{"formula": "GdIr2Ga2", "sg": "I4/mmm", "case": "+2% uniaxial strain along [001], other dimensions held", "xc": "MS-B86bl", "D(E) averaged from about 0.2 eV below to about 0.2 eV above E_F [states/eV per atom]": 0.496, "spin polarization around the Fermi energy [%]": -9.36, "maximum local spin moment [Bohr magnetons]": 6.892, "strain-induced change in total energy [meV atom⁻¹]": 4.434, "tension-positive uniaxial stress [GPa]": 3.809}